With DFT (r2SCAN), we obtain for Cl trapped at a vacancy in Cu [Fm-3m] (Cl next to 12 Cu) a closest Cl-Cu contact of 2.62 Å and a Cl–vacancy distance (vacancy on the nearest ideal Cu site) of 0.00 Å.